DFT results

- Rb5AsS4Cl2 [Amm2]: r²SCAN+rVV10 b-axis hole mass m_h,b 1.9 m0, hole effective mass along c 3.3 m0